Simulation summary

HSE predicts that Ca₂₃PtHf₄O₃₂ [Cmmm, #65] has a calculated band gap Eg of 3.03 eV.
HSE predicts that YBiO₄ [P2/c, #13] has a calculated band gap Eg of 2.15 eV.
HSE gives Ge2ON2 [Cmc21] a calculated band gap Eg of 4.43 eV.
r²SCANh predicts that HfV₂O₆ [Pbcn, #60] has a calculated band gap Eg of 1.46 eV.